DFT results

CsZn4BiAs2 (space group P4/mmm) (+2% uniaxial strain along [001], other dimensions held) was studied in r2SCAN, where its mean nearest-neighbour distance equals 2.733 Å, its shortest bond length from As to its first coordination sphere equals 2.521 Å and its maximum first-shell bond length around arsenic equals 2.521 Å.

CsRbInBr5 (space group Pmmm) was studied in PBEsol, where its average high-frequency dielectric constant equals 3.148 and its direction-averaged n(0) equals 1.774.

Pb4SeS2Te (space group C2/m) was studied in vdW-DF3-opt2, where its formation energy from the elements equals -0.57 eV per atom.

Within PBEsol, K2SrMgBi2 (space group P-4m2) is found to have a lowest q = 0 optical phonon frequency ν_opt (minus sign if imaginary) of 46.79 cm^-1.

In2Al2AsP3 (space group P-4m2) was studied in r2SCAN (remark: without LO-TO splitting), where its highest Γ-point phonon frequency equals 422 cm^-1.

MgBiSbF12 (space group P1) was studied in PET-OMat-S+D3(BJ) (machine-learned potential), where its atomic volume equals 14.2 Å3/atom.

Within HSE06, Cu7Co (space group Fm-3m) (remark: not the ground state) is found to have an atomic volume of 12.1 Å3/atom.

Ti2AgCu (space group P4mm) was studied in LAK, where its formation energy from the elements equals 0.00 eV per atom.

PbRuTeO6 (space group P312) (at 2.5 GPa) was studied in r2SCAN, where its theoretical band gap equals 0.30 eV.

Within r2SCAN+D3(BJ)-ATM, NaAsTi2O6 (space group C2/m) is found to have a theoretical Eg^dir of 2.247 eV.

Within PBEsol+DMFT, Ti3Au (space group P4/mmm) (+2% biaxial strain in the (001) plane, other dimensions held) is found to have a largest persistent d-electron local moment in the paramagnet of 0.221 Bohr magnetons, a max. instantaneous d moment of 1.690 Bohr magnetons and a quasiparticle mass enhancement 1/Z of 1.233.

Ca2NiPtIn4 (space group Amm2) was studied in PBEsol, where its formation energy from the elements equals -0.56 eV per atom.